[r2SCAN with a full core hole] amorphous InGaZnO4 of low density (5.24 g/cm³), O atom (of a hydroxyl; neighbours Ga at 1.94 Å (which has 5 O), In at 2.31 Å (6 O); H at 0.968 Å; 0.97 Å from the defect) at interstitial H (charge +1; as a hydroxyl; nearest metals Ga at 2.4 Å, Ga at 2.6 Å, In at 2.8 Å, In at 3.1 Å and Zn at 3.3 Å), 1 eV broadening, energy scale calibrated to ZnO's measured peak (remark: not checked against measurements; a learned potential made the glass; includes a lasting rearrangement of the glass): O K-edge XANES peak height (absolute cross section, peak 1 of 4) = 1.54 Mb, X-ray absorption cross-section σ at the 2nd of 4 O K-edge peaks = 0.94 Mb, σ_abs at the 3rd of 4 O K-edge peaks = 0.85 Mb, O K-edge XAS intensity at the top of peak 4 of 4 (as a cross section) = 0.41 Mb
[r2SCAN with half a core hole] amorphous multicomponent oxide with In, Ga and Zn cations in a mole ratio of 3:2:1, O atom (neighbours Zn at 1.91 Å (which has 4 O), In at 2.16 Å (5 O), In at 2.24 Å (6 O), In at 2.33 Å (6 O)), defect-free quenched configuration #2, spectral broadening 1 eV, measured ZnO peak used as the energy calibration standard (remark: not checked against measurements; a learned potential made the glass): O K-edge XANES peak height (absolute cross section, peak 1 of 3) = 1.31 Mb, X-ray absorption cross-section σ at the 2nd of 3 O K-edge peaks = 1.08 Mb, σ_abs at the 3rd of 3 O K-edge peaks = 0.40 Mb
[r2SCAN with a full core hole] amorphous multicomponent oxide with In, Ga and Zn cations in a mole ratio of 2:3:1, O atom (neighbours Ga at 1.98 Å (which has 5 O), Zn at 2.04 Å (4 O), In at 2.11 Å (5 O), Ga at 2.21 Å (5 O)), sample from quench run 7, no defects, structurally rearranged to lower energy, line broadening of 1 eV, absolute energy scale set by the measured peak of ZnO (remark: not checked against measurements; a learned potential made the glass): O K-edge XANES peak height (absolute cross section, peak 1 of 3) = 1.06 Mb, X-ray absorption cross-section σ at the 2nd of 3 O K-edge peaks = 0.88 Mb, σ_abs at the 3rd of 3 O K-edge peaks = 0.95 Mb
[r2SCAN with a full core hole] amorphous multicomponent oxide with In, Ga and Zn cations in a mole ratio of 2:1:3, O atom (neighbours Ga at 1.82 Å (which has 5 O), In at 2.09 Å (5 O), In at 2.17 Å (5 O)), defect-free quenched configuration #2, spectral broadening 1 eV, measured ZnO peak used as the energy calibration standard (remark: not checked against measurements; a learned potential made the glass): O K-edge XANES peak height (absolute cross section, peak 1 of 4) = 0.87 Mb, X-ray absorption cross-section σ at the 2nd of 4 O K-edge peaks = 0.82 Mb, σ_abs at the 3rd of 4 O K-edge peaks = 0.56 Mb, O K-edge XAS intensity at the top of peak 4 of 4 (as a cross section) = 0.47 Mb
[LAK with a full core hole on r2SCAN geometries] amorphous multicomponent oxide with In, Ga and Zn cations in a mole ratio of 10:1:1, O atom (neighbours In at 2.15 Å (which has 5 O), In at 2.15 Å (5 O), In at 2.16 Å (5 O), In at 2.26 Å (6 O)), defect-free quenched configuration #5, spectral broadening 1 eV, measured ZnO peak used as the energy calibration standard (remark: not checked against measurements; a learned potential made the glass): O K-edge XANES peak height (absolute cross section, peak 1 of 2) = 1.14 Mb, X-ray absorption cross-section σ at the 2nd of 2 O K-edge peaks = 0.66 Mb
[LAK with a full core hole on r2SCAN geometries] Ga-Zn-O in the amorphous phase (Ga:Zn at. ratio 5:1), O atom (of a hydroxyl; neighbours Ga at 1.86 Å (which has 4 O), Ga at 2.04 Å (5 O); H at 1.007 Å; 1.01 Å from the defect) at interstitial H (charge +1; as a hydroxyl; nearest metals Ga at 2.3 Å, Ga at 2.5 Å, Zn at 2.6 Å, Ga at 2.6 Å and Zn at 3.1 Å), 1 eV smearing, energy calibration from the experimental ZnO peak position (remark: not checked against measurements; a learned potential made the glass): O K-edge XANES peak height (absolute cross section, peak 1 of 3) = 1.04 Mb, X-ray absorption cross-section σ at the 2nd of 3 O K-edge peaks = 1.35 Mb, σ_abs at the 3rd of 3 O K-edge peaks = 0.63 Mb
[r2SCAN with half a core hole] amorphous multicomponent oxide with In, Ga and Zn cations in a mole ratio of 1:4:1, O atom (neighbours Ga at 1.86 Å (which has 5 O), Ga at 1.88 Å (5 O), Ga at 1.91 Å (5 O)), defect-free quenched configuration #7, spectral broadening 1 eV, measured ZnO peak used as the energy calibration standard (remark: not checked against measurements; a learned potential made the glass): oxygen K-shell absorption cross-section σ at the spectrum's only peak = 1.19 Mb
[r2SCAN with half a core hole] In-Ga-O in the amorphous phase (In:Ga at. ratio 1:2), O atom (neighbours Ga at 1.86 Å (which has 4 O), Ga at 1.90 Å (5 O), In at 2.07 Å (5 O); 3.8 Å from the defect) at an O vacancy (charge 0; the missing O was bonded to 1 In and 2 Ga; nearest metals Ga at 1.7 Å, In at 1.8 Å, Ga at 2.4 Å, Ga at 3.4 Å and Ga at 3.4 Å), 1 eV smearing, energy calibration from the experimental ZnO peak position (remark: not checked against measurements; a learned potential made the glass; it may ionize in a larger cell): oxygen K-shell absorption cross-section σ at the spectrum's only peak = 1.37 Mb
[LAK with a full core hole on r2SCAN geometries] In-Zn-O in the amorphous phase (In:Zn at. ratio 1:2), O atom (of a hydroxyl; neighbours Zn at 2.05 Å (which has 4 O), Zn at 2.12 Å (4 O), In at 2.25 Å (6 O); H at 0.971 Å; 0.97 Å from the defect) at interstitial H (charge +1; as a hydroxyl; nearest metals Zn at 2.4 Å, Zn at 2.5 Å, In at 2.7 Å, In at 2.7 Å and Zn at 3.0 Å), 1 eV smearing, energy calibration from the experimental ZnO peak position (remark: not checked against measurements; a learned potential made the glass): O K-edge XANES peak height (absolute cross section, peak 1 of 3) = 1.62 Mb, X-ray absorption cross-section σ at the 2nd of 3 O K-edge peaks = 0.77 Mb, σ_abs at the 3rd of 3 O K-edge peaks = 0.46 Mb
[r2SCAN with half a core hole] amorphous In-Ga oxide (In:Ga = 1:5), mean spectrum of 8 random O atoms, defect-free, quenched sample 5, 1 eV broadening, energy scale calibrated to ZnO's measured peak (remark: not checked against measurements; a learned potential made the glass): O K-edge XANES peak height (absolute cross section, peak 1 of 2) = 1.02 Mb, X-ray absorption cross-section σ at the 2nd of 2 O K-edge peaks = 1.00 Mb
[LAK with a full core hole on r2SCAN geometries] Ga-Zn-O in the amorphous phase (Ga:Zn at. ratio 1:5), O atom (neighbours Zn at 1.83 Å (which has 4 O), Zn at 1.86 Å (4 O), Zn at 1.91 Å (4 O); 2.74 Å from the defect) at an O vacancy (charge +2; the missing O was bonded to 1 Ga and 2 Zn; nearest metals Ga at 2.4 Å, Zn at 2.7 Å, Zn at 2.7 Å, Zn at 2.7 Å and Zn at 2.8 Å), 1 eV smearing, energy calibration from the experimental ZnO peak position (remark: not checked against measurements; a learned potential made the glass): O K-edge XANES peak height (absolute cross section, peak 1 of 2) = 0.93 Mb, X-ray absorption cross-section σ at the 2nd of 2 O K-edge peaks = 0.47 Mb
[LAK with a full core hole on r2SCAN geometries] amorphous multicomponent oxide with In, Ga and Zn cations in a mole ratio of 2:1:1, O atom (neighbours Ga at 1.86 Å (which has 5 O), Ga at 1.88 Å (5 O), Zn at 2.10 Å (4 O), In at 2.14 Å (6 O)), defect-free quenched configuration #8, spectral broadening 1 eV, measured ZnO peak used as the energy calibration standard (remark: not checked against measurements; a learned potential made the glass): O K-edge XANES peak height (absolute cross section, peak 1 of 2) = 0.81 Mb, X-ray absorption cross-section σ at the 2nd of 2 O K-edge peaks = 1.22 Mb
[r2SCAN with a full core hole] In-Ga-O in the amorphous phase (In:Ga at. ratio 1:1), O atom (neighbours Ga at 1.82 Å (which has 4 O), Ga at 1.86 Å (5 O), In at 2.09 Å (5 O)), defect-free quenched configuration #6, spectral broadening 1 eV, measured ZnO peak used as the energy calibration standard (remark: not checked against measurements; a learned potential made the glass): O K-edge XANES peak height (absolute cross section, peak 1 of 2) = 1.44 Mb, X-ray absorption cross-section σ at the 2nd of 2 O K-edge peaks = 0.31 Mb
[LAK with a full core hole on r2SCAN geometries] amorphous In-Ga-Zn oxide (In:Ga:Zn = 1:2:1), O atom (neighbours Ga at 1.82 Å (which has 4 O), Ga at 1.94 Å (5 O), In at 2.05 Å (5 O)), defect-free, quenched sample 7, 1 eV broadening, energy scale calibrated to ZnO's measured peak (remark: not checked against measurements; a learned potential made the glass): O K-edge XANES peak height (absolute cross section, peak 1 of 3) = 0.97 Mb, X-ray absorption cross-section σ at the 2nd of 3 O K-edge peaks = 0.85 Mb, σ_abs at the 3rd of 3 O K-edge peaks = 0.54 Mb
[LAK with a full core hole on r2SCAN geometries] amorphous Ga-Zn oxide (Ga:Zn = 1:2), O atom (neighbours Ga at 1.84 Å (which has 4 O), Zn at 1.91 Å (4 O), Ga at 1.94 Å (5 O)), defect-free, quenched sample 4, 1 eV broadening, energy scale calibrated to ZnO's measured peak (remark: not checked against measurements; a learned potential made the glass): oxygen K-shell absorption cross-section σ at the spectrum's only peak = 1.00 Mb